r²SCAN run on cubic Cu (copper) (Fm-3m, cubic), complex of an interstitial O atom and a substitutional S_Cu defect, 108 atoms in the defect-free supercell finished: distance between the oxygen and sulfur atoms in the most energetically favorable arrangement found = 3.19 Å